First-principles data

r2SCAN+rVV10 run on hydroxylated α-Al2O3(0001) slab carrying 15.3 bridging OH groups per square nanometer of surface, surface O atom (bonded to 2 Al, and to Si of the adsorbate; level with the adsorbate-free surface's top heavy atom; one of 3 alike) beside the adsorbed product of the step O-H* + (O)2SiHCl* → (O)3SiH* + HCl (earlier: SiHCl3 binds at O-H and loses Cl as HCl, then the grafted group loses Cl as HCl to another O-H), coverage 0.73 per nm² (remark: the product may have lower forms) finished: shortest O-Al bond distance = 1.79 Å, maximum O–Al bond length = 1.99 Å, bond length between surface O and adsorbate Si = 1.60 Å